CCSD(T)//ωB97X-D3(BJ) run on the gas-phase ion-pair formation e⁻ + LaFCl2 → LaCl2⁺ + F⁻ + e⁻ (remark: not checked against measurements) finished: minimum energy thermochemically required for the reaction at 0 K = 9.40 eV